## β-Sn3N4 (P63/m), (0001) surface, 8.6 Å film
DFT (PBEsol) results
average nearest-neighbor distance: 2.011 Å
slab thickness between the outermost nuclei: 7.634 Å
shortest interatomic distance: 1.955 Å

## CuZnO2, (110) film, about 8 Å thick ({110} on the underlying tetragonal axes), with Ge for the outermost Cu
DFT (PBEsol) results
average nearest-neighbor distance: 1.894 Å
thickness t measured between outermost atomic centres: 5.920 Å
substituent–host nearest-neighbor distance in the film: 1.877 Å

## ordered In0.5Ga0.5Se, free-standing 2D crystal
DFT (PBEsol) results
average nearest-neighbor distance: 2.491 Å
thickness t measured between outermost atomic centres: 5.115 Å
a-axis lattice constant: 3.853 Å
b lattice parameter: 6.700 Å
average nearest-neighbor distance around In (CN = 4): 2.632 Å
average nearest-neighbor distance around Ga (CN = 4): 2.498 Å

## CoFe (#74), (0 1 0) slab, 4.0-Å-thick slab
DFT (PBEsol) results
average nearest-neighbor distance: 2.327 Å
slab thickness between the outermost nuclei: 2.060 Å
shortest interatomic distance: 2.327 Å